Simulation summary

Task: estimate the r2SCAN result for TiPd5P [P4/mmm, #123].
Answer: bulk modulus 187 GPa